Simulation summary

Compound  Space group  Method  Remark  Result
KCl3  Pa-3  G0W0 with the Bethe-Salpeter equation (from r2SCAN)  -  computed optical gap by G0W0 and the Bethe-Salpeter equation 2.98 eV; energy of the lowest direct exciton by G0W0 and the Bethe-Salpeter equation 3.01 eV; computed binding energy of the exciton that the optical gap counts 2.79 eV
KAs4O6Cl  P6/mmm  G0W0 with the Bethe-Salpeter equation (from r2SCAN)  -  computed optical gap by G0W0 and the Bethe-Salpeter equation 5.03 eV; energy of the lowest direct exciton by G0W0 and the Bethe-Salpeter equation 5.09 eV; computed binding energy of the exciton that the optical gap counts 0.64 eV
CdMgSiSe4  I-4  G0W0 with the Wannier-Mott model (from r2SCAN)  estimated for the indirect exciton, with the direct one at 3.39 eV, and with the binding by the Wannier-Mott model  computed optical gap by G0W0 and the Bethe-Salpeter equation 3.29 eV